Computed values

| compound | space group | case | functional | remark | result |
|---|---|---|---|---|---|
| MgHgZnTe3 | Imm2 | - | DFT (PBEsol) | - | hole mass (harmonic mean over directions) 0.172 m_e |
| Zn2PBr | R3m | +2% (0001) biaxial strain | PBE+D3(BJ) | - | volume 24.0 Å³/atom |
| AgCuI2 | P3m1 | - | HSE06 hybrid DFT | - | calculated smallest direct gap 2.498 eV |
| AuIn4 | Ccce | - | DFT (PBEsol) | without LO-TO splitting | highest zone-center phonon frequency 142 cm-1 |